DFT results

Q: What does r²SCAN+rVV10 give for a free-standing (101) film of 6 cation layers cut from polar orthorhombic (Pca21) Hf0.5Zr0.5O2 (polar axis c, Hf and Zr in alternate planes, with 1 × (F⁻ added on the positive face and O replaced by F on the negative face) per 37 Å² cell) (remark: not checked against measurements)?
A: The surface stress component parallel to the 5.04 Å lattice vector (positive = tensile) is -0.24 N/m, the surface stress in the in-plane direction orthogonal to the 5.04 Å edge of the surface cell (positive values tensile) is 2.84 N/m and the absolute off-diagonal component of the surface stress tensor, with one axis along the 5.04 Å cell edge is 0.08 N/m.

Task: estimate the LAK on r²SCAN geometries result for an H atom (of a hydroxyl; nearest O at 0.991 and 1.68 Å; its O has Ga at 1.92 Å (which has 5 O), Ga at 2.04 Å (5 O), In at 2.55 Å (6 O)) at interstitial H (charge -1; as a hydroxyl; nearest metals Ga at 2.4 Å, Ga at 2.5 Å, In at 2.6 Å, Ga at 2.7 Å and In at 2.9 Å) in amorphous indium gallium zinc oxide with an atomic ratio of In:Ga:Zn = 1:4:1 (remark: such values missed their lab check, which had only other elements; a learned potential made the glass; metals trap two of the electrons, and in HSE06 such forms are almost never as stable as charge +1; includes a lasting rearrangement of the glass).
Answer: electric quadrupole coupling constant C_Q of the ²H nucleus 0.204 MHz and quadrupolar asymmetry parameter η_Q 0.06

Q: What does LAK on r²SCAN geometries give for an O atom (bonded to 1 In and 4 Zn; 4.00 Å from the defect) at an O vacancy holding one H (charge +1; as H on metal; the missing O was bonded to 1 In and 3 Zn; nearest metals Zn at 1.9 Å, Zn at 2.0 Å, Zn at 2.2 Å, In at 2.4 Å and Zn at 3.0 Å) in non-crystalline In-Zn oxide of metal composition In:Zn = 1:1 (remark: such values missed their lab check; a learned potential made the glass)?
A: The C_Q (e²qQ/h) of ¹⁷O is 2.71 MHz.

Q: What does rev-vdW-DF2//r²SCAN+rVV10 give for the reaction Ru(EtCp)(NC4H4) → Ru(EtCp)* + NC4H4* (Ru(EtCp)(NC4H4) = (ethylcyclopentadienyl)(pyrrolyl)ruthenium) at a full inhibitor layer of bis(dimethylamino)dimethylsilane (bound by SiMe2(NMe2)2 → SiC6H17N2* + ½ H2; 1.9 per nm²), less one molecule per cell, on clean (0001) surface of ruthenium (1.57 nm² periodic slab model) (remark: not checked against measurements; an unconfirmed saddle)?
A: The transition-state energy relative to the separated reactants is -0.01 eV, the activation barrier from the adsorbed state is 1.29 eV and the increase in TS energy caused by the inhibitor, relative to the uninhibited surface, each at its best site is 3.15 eV.

Task: estimate the ωB97M-V/SMD//B3LYP-D4 with 12 explicit outer waters result for [Sn(NH2OH)(OH)4(H2O)] in water (octahedral, singlet, ligand bound by 1 amine N, protonated at O on N; ligand, in any protonation state: hydroxylamine).
Answer: net IAO charge on the outer-sphere waters -0.12 e

Task: estimate the HSE06 on r²SCAN+rVV10 geometries result for polar Pca2₁ ZrO2 containing Mg on 3.12% of cation sites together with compensating O-site vacancies on 1.56% of O sites (ε_xx = ε_yy = -2% referred to the polar phase's (111) plane, this phase's own lowest-energy orientation, one SQS realization, Zr31MgO63) (remark: not checked against measurements).
Answer: total energy difference with respect to the Pca2_1 ferroelectric film 0.0 meV per formula unit

Task: estimate the CCSD(T)//ωB97X-D3(BJ) result for the silylation channel of the gas-phase MoO2I2 + Si2H6 reaction leading to MoO2(SiH3)I + SiH3I (remark: not checked against measurements; a species has a lower, rearranged form).
Answer: enthalpy of reaction at 298 K 41.5 kJ mol⁻¹

Q: What does DFT (r2SCAN) give for MoPt (Pmma) (remark: not checked against measurements)?
A: The G/A (ballistic) across (111) is 0.850 ×10¹⁵ S/m² and the mean ballistic G/A, averaged over all planes is 0.759 ×10¹⁵ S/m².

Task: estimate the transition-state theory on RPBE//r²SCAN+rVV10 result for the etch step (*Ge)SiCl3 → *GeCl + SiCl2(g) (SiCl2 leaving; once the site has reacted with 2 HCl) on Si0.5Ge0.5(100)-(2×1), with one Cl on each dimer atom (at the Si that starts bonded to Cl at 2.03, Cl at 2.03, Cl at 2.04 and Ge at 2.43 Å, whose 2.03 Å bond breaks, whose 2.43 Å bond breaks, 1.22 nm² cell) (remark: r2SCAN+rVV10 missed its lab check on barriers; includes the strain of a crowded layer; one random arrangement of the alloy).
Answer: log10 rate constant for passage through the transition state (s⁻¹, T = 25 °C) -10.1, log10 rate constant for passage through the transition state (s⁻¹, T = 250 °C) 0.1 and log10 rate constant for passage through the transition state (s⁻¹, T = 600 °C) 5.6

Task: estimate the scalar-relativistic Hartree-Fock result for the cobalt–lanthanum neutral-atom pair in isolation (state: lowest found, energy reference: free atoms) (remark: not checked against measurements).
Answer: interaction potential at an internuclear distance of 0.7 Å 690.3 eV, interaction potential at an internuclear distance of 0.8 Å 408.4 eV, interaction potential at an internuclear distance of 0.9 Å 241.5 eV, interaction potential at an internuclear distance of 1 Å 144.5 eV, interaction potential at an internuclear distance of 1.1 Å 88.31 eV and interaction potential at an internuclear distance of 1.2 Å 55.29 eV

Task: estimate the ωB97M-V without VV10//ωB97X-D3(BJ) result for gaseous Ru(C2H4)(CO)3 (name: tricarbonyl(ethylene)ruthenium).
Answer: dipole moment μ 2.57 D

Q: What does ωB97M-V//ωB97X-D3(BJ) give for the gas-phase dissociative ionization e⁻ + n-Si4H10 → SiH3SiH2SiH2 + SiH3⁺ + 2 e⁻ (parent molecule: tetrasilane) (remark: not checked against measurements)?
A: The thermochemical threshold E_th(0 K) is 11.19 eV.

Q: What does ωB97M-V/SMD//B3LYP-D4 give for the fourth transition state in the aqueous cleavage of the Ge-O bond of GeF3-OSiH3 (a cluster model of SiGe's oxide) by H3PO4 (3 further explicit waters, etchant at 1 mol/L, associative path; at this point: H transfer)?
A: The Wiberg bond order between the central Ge and the leaving O is 0.40, the partial charge on the central Ge from IAO population analysis is 1.83 e and the IAO atomic charge on the departing O atom is -0.81 e.

Task: estimate the rev-vdW-DF2 result for WF4(a) → WF3(a) + F(a) on the W(110) facet (remark: this method missed its lab check).
Answer: reaction barrier measured from the adsorbed reactant 0.67 eV and apparent activation energy relative to the gas-phase reactant -3.67 eV

Q: What does HSE06 on r²SCAN geometries give for a Ga atom (neighbours O at 1.83, 1.84, 1.87 and 1.95 Å; nearest metal Zn at 2.81 Å; 4.54 Å from the defect) at an O vacancy (charge +1; the missing O was bonded to 1 In, 1 Ga and 2 Zn; nearest metals Ga at 1.9 Å, Zn at 1.9 Å, In at 2.1 Å, Zn at 2.4 Å and In at 3.3 Å) in amorphous indium gallium zinc oxide with an atomic ratio of In:Ga:Zn = 1:1:2 (remark: a learned potential made the glass; it may ionize in a larger cell; this form is never the stable one in HSE06)?
A: The N_s↑ − N_s↓ in the atom's PAW sphere is 0.005 electrons, the l = 1 projected spin population in the atom's PAW augmentation sphere is 0.004 electrons and the l = 2 spin population in the atom's PAW augmentation sphere is 0.000 electrons.

Q: What does HSE06 (partly with r²SCAN force constants) + T-matrix and Boltzmann transport give for an yttrium dopant on an indium site in zinc-blende indium phosphide (F-43m, cubic) (charge state 0, 1×10²⁰ defects per cm³) (remark: the same calculation in r2SCAN missed its lab check)?
A: The lattice thermal conductivity at 300 K with a boundary scattering length of 20 nm is 4.31 W/m-K, the lattice thermal conductivity at 300 K with a boundary scattering length of 100 nm is 10.0 W/m-K and the lattice thermal conductivity at 300 K with a boundary scattering length of 1000 nm is 19.4 W/m-K.

Task: estimate the ωB97M-V/SMD//B3LYP-D4 result for the fourth transition state in the aqueous cleavage of the Si-O bond of Si(OH)3-OAl(OH)2(H2O) (a cluster model of a silicate of Al) by water (helped by H3PO4) (3 further explicit waters, etchant at 1 mol/L, associative path; at this point: Si-O breaks).
Answer: Wiberg bond order between the central Si and the leaving O 0.22, partial charge on the central Si from IAO population analysis 1.90 e and IAO atomic charge on the departing O atom -0.91 e

Q: What does ωB97M-V//ωB97X-D3(BJ) give for gaseous MoCl3(OtBu)⁻ (quartet, anion of: (tert-butoxo)trichloromolybdenum) (remark: the doublet is spin-contaminated, so the true gap may differ much)?
A: The electronic spin-state splitting E_doublet − E_quartet is 0.45 eV.

Task: estimate the HSE06 on r²SCAN geometries result for an In atom (with a share of the trapped electrons; neighbours O at 2.09, 2.17, 2.19 and 2.38 Å; nearest metal In at 2.78 Å; 2.77 Å from the defect) at interstitial H (charge -1; as a hydroxyl; nearest metals Zn at 2.4 Å, In at 2.6 Å, In at 2.8 Å, In at 2.9 Å and In at 3.1 Å) in amorphous indium gallium zinc oxide with an atomic ratio of In:Ga:Zn = 5:1:6 (remark: such values missed their lab check, which had only other elements; a learned potential made the glass; metals trap two of the electrons, and in HSE06 such forms are almost never as stable as charge +1; includes a lasting rearrangement of the glass).
Answer: ¹¹⁵In NQCC (C_Q) -281 MHz and quadrupolar asymmetry parameter η_Q 0.43

Q: What does r²SCAN+rVV10//rev-vdW-DF2 give for P2 on the mixed nickel/silicon-terminated NiSi (111) surface (remark: the same calculation in rev-vdW-DF2 missed its lab check)?
A: The ΔE_f [PH3(g)/H2(g) reference] is -1.87 eV.

Task: estimate the r²SCAN-D4//ωB97X-D3(BJ) result for O⁺ fragment ion production via e⁻ + IrOF3 → IrF3 + O⁺ + 2e⁻ in the gas phase (remark: not checked against measurements).
Answer: thermochemical threshold E_th(0 K) 18.11 eV

Task: estimate the LAK on r²SCAN geometries result for an O atom (bonded to 2 In and 1 Ga at 1.86 to 2.14 Å) (the higher in coupling of 2 such) in non-crystalline In-Ga oxide of metal composition In:Ga = 2:1 (no defects, quench #2) (remark: such values missed their lab check; a learned potential made the glass).
Answer: C_Q (e²qQ/h) of ¹⁷O 5.31 MHz

Task: estimate the B2GP-PLYP-D3(BJ)//ωB97X-D3(BJ) result for the gas-phase dissociative ionization e⁻ + Mo(NtBu)Cl → MoCl⁺ + NtBu + 2 e⁻ (remark: not checked against measurements).
Answer: thermochemical threshold E_th(0 K) 12.98 eV

Q: What does DD-PBE0 give for H_i in a-In-Ga-Zn-O (In:Ga:Zn = 1:1:4) (model 5 (156 atoms/cell)) (remark: a learned potential made the glass; the activation energy is too high, to judge by measurements)?
A: The long-range migration enthalpy E_m from the ground-state site, q = +1 is 1.49 eV.